Simulation summary

r²SCAN run on Pd2CuSn [Pmmn] finished: resistivity times mean free path along worst axis = 14.1 ×10⁻¹⁶ Ω m²